According to GGA-PBE, the neutral Fe(Bi) defect (site 1 of 2) in rhombohedral Bi2 Fe1 O6 Sc1 (R3, rhombohedral) (supercell size: 30 atoms) has a total spin magnetic moment of the cell of 20 μB and a largest on-site spin moment of 3.958 μB.
According to PW91, the neutral Vac(Ga) defect (site 3 of 3) in monoclinic Al1 Ga3 O6 (Cm, monoclinic) (supercell size: 30 atoms) has a total spin magnetic moment of the cell of 3 μB and a largest on-site spin moment of 0.736 μB.
According to LAK, the Ta(Ti) defect (site 3 of 4) in trigonal C2 Si1 Ti1 (P3m1, trigonal) (1 of 12 replaced) (remark: doubtful: the moment doesn't fit the electron count, so bands are partly filled on this k-mesh) has a total spin magnetic moment of the cell of 0.608 μB and a largest on-site spin moment of 0.086 μB.
According to HSE06, the W(V) defect in vanadium dioxide(R) (1 of 8 replaced) has a total spin magnetic moment of the cell of 9 μB and a largest on-site spin moment of 1.281 μB.
At the r2SCAN+rVV10 level, the neutral Vac(Sc) defect in rhombohedral In1 O3 Sc1 (R32, rhombohedral) (supercell size: 40 atoms) shows a total spin magnetic moment of the cell of 3 μB and a largest on-site spin moment of 0.637 μB.
According to GGA-PBE, P substituting for Se (next to 4 Hg) in HgZn2S2Se (P3m1) (1 in 6) (remark: doubtful: the moment doesn't fit the electron count, so bands are partly filled on this k-mesh) has a total spin magnetic moment of the cell of 0.556 μB and a largest on-site spin moment of 0.068 μB.
At the GGA-PBE level, vanadium substituting for titanium in monoclinic STO (Cm, monoclinic) (doped with 25% vanadium and biaxially strained by +0.75% in the (11-20) plane) shows a total spin magnetic moment of the cell of 1 μB.
According to GGA-PBEsol, the Ti(Cr) defect in rhombohedral chromium trifluoride (R-3c, rhombohedral) (1 of 8 replaced) has a total spin magnetic moment of the cell of 22 μB and a largest on-site spin moment of 2.466 μB.
According to GGA-PBEsol, La substituting for Ba (site 1 of 3) in Ba3CdF8 (Pm) (1 in 6) (remark: doubtful) has a total spin magnetic moment of the cell of 0.259 μB and a largest on-site spin moment of 0.034 μB.
At the LDA level, Au substituting for Cd in PbCdI4 (P3m1) (1 in 4) (remark: doubtful) shows a total spin magnetic moment of the cell of 0.205 μB and a largest on-site spin moment of 0.048 μB.
According to PBEsol+D3(BJ), the N(O) defect (site 4 of 5) in rhombohedral Mg1 O5 Zn4 (R3m, rhombohedral) (20% N substitution) has a total spin magnetic moment of the cell of 0.954 μB and a largest on-site spin moment of 0.791 μB.
At the optB88-vdW level, Cr substituting for Sn in pyrite-type SnO2 (Pa-3) (1 in 8) shows a total spin magnetic moment of the cell of 2 μB and a largest on-site spin moment of 2.012 μB.
At the GGA-PBE level, the neutral Vac(Ga) defect in monoclinic Al1 Ga1 In1 P3 (Cm, monoclinic) (supercell size: 36 atoms) (remark: doubtful: the moment doesn't fit the electron count, so bands are partly filled on this k-mesh) shows a total spin magnetic moment of the cell of 1.332 μB and a largest on-site spin moment of 0.211 μB.
At the GGA-PBEsol level, the neutral Vac(Cd) defect in orthorhombic Cd1 Ga1 In1 O4 (Imma, orthorhombic) (supercell size: 28 atoms) shows a total spin magnetic moment of the cell of 2 μB and a largest on-site spin moment of 0.527 μB.
At the HSE06 level, a neutral S interstitial in TiSnS3Se (P3m1) (24-atom cell) (remark: doubtful) shows a total spin magnetic moment of the cell of 0.500 μB and a largest on-site spin moment of 0.251 μB.
According to GGA-PBE, a neutral In-on-P antisite (site 3 of 3) in In5AlP6 (P-4m2) (24-atom cell) (remark: doubtful) has a total spin magnetic moment of the cell of 0.180 μB and a largest on-site spin moment of 0.061 μB.
According to GGA-PBEsol, the Ti(Al) defect in monoclinic Al1 In1 N4 Sc2 (P2/m, monoclinic) (1 of 4 replaced) (remark: doubtful) has a total spin magnetic moment of the cell of 0.096 μB and a largest on-site spin moment of 0.050 μB.
At the GGA-PBEsol level, the neutral Vac(Zr) defect in t-zirconium dioxide (supercell size: 24 atoms) shows a total spin magnetic moment of the cell of 4 μB and a largest on-site spin moment of 0.617 μB.
According to r²SCAN, the neutral Vac(Na) defect in monoclinic sodium perrhenate (C2/c, monoclinic) (supercell size: 24 atoms) has a total spin magnetic moment of the cell of 0.999 μB and a largest on-site spin moment of 0.098 μB.
At the r2SCAN+D3(BJ) level, the N(O) defect (site 3 of 4) in monoclinic Cu1 Ga1 O8 W2 (P2, monoclinic) (3.12% N substitution) shows a total spin magnetic moment of the cell of 1 μB and a largest on-site spin moment of 0.313 μB.
According to GGA-PBEsol, the neutral Vac(As) defect in indium(III) arsenide (supercell size: 32 atoms) (remark: doubtful) has a total spin magnetic moment of the cell of 0.198 μB and a largest on-site spin moment of 0.021 μB.
At the r²SCAN level, the neutral Vac(W) defect (site 3 of 3) in tetragonal Mo1 O12 W3 (P4mm, tetragonal) (supercell size: 32 atoms) shows a total spin magnetic moment of the cell of 6 μB and a largest on-site spin moment of 1.314 μB.
According to optB88-vdW, the Sn(Ga) defect in trigonal Ga1 In3 Se4 (P3m1, trigonal) (1 of 4 replaced) (remark: doubtful: the moment doesn't fit the electron count, so bands are partly filled on this k-mesh) has a total spin magnetic moment of the cell of 0.555 μB and a largest on-site spin moment of 0.118 μB.
According to r²SCAN, a neutral N interstitial in chalcopyrite MgSiN2 (I-42d) (32-atom cell) has a total spin magnetic moment of the cell of 1 μB.